compound	symmetry	system	theory	remark	magnetic moment [μB/atom]	experiment
TiAgCuSn	F-43m	on the lattice of TiRhCuSn	PBEsol	doubtful	0.0	-
Gd2In2Se5S	Cm	-	rev-vdW-DF2+U	-	1.4	-
Na2MnSnSTe3	Cm	-	vdW-DF	-	0.5	-
hexagonal Fe3N	P6322	-	LDA	-	1.5	saturation moment per atom 1.49 μB (ε, 298 K)
Heusler Co2MnGa	-	(111) biaxial strain, ε = -2%	TPSS	-	1.0	unstrained Co2MnGa (Fm-3m): saturation moment per atom 1.02 μB
orthorhombic SrPdMnGe2	F222	-	OFR2	-	0.7	-
inverse Heusler Mn2CoSi	F-43m	-	LDA	-	0.7	-
MoTeS4	P2/m	+2% biaxial strain in the (100) plane	r2SCAN	-	0.3	-
cubic Pt7Ni	Fm-3m	+2% biaxial strain parallel to (001), zero out-of-plane strain	WC	doubtful	0.3	-
tetragonal Mn3PtC	P-4m2	cell parameters taken from Mn3PtN	HSE06	doubtful	0.0	-
Zr2VCr	R-3m	on the lattice of Zr2VMo	rev-vdW-DF2	-	0.4	-
monoclinic HgMn3S2Te2	Cm	-	HSE06	-	0.0	-